First-principles data

LAK ΔSCF on r²SCAN geometries gives an O atom (neighbours Ga at 1.87 Å (which has 4 O), Ga at 1.88 Å (4 O), In at 2.20 Å (6 O)) in amorphous InGaZnO4 generated with a cooling rate of 270 K/ps (defect-free quenched configuration #2) (remark: not checked against measurements; a learned potential made the glass) a ΔEB(O 1s) with respect to the pristine-film O average of 0.21 eV.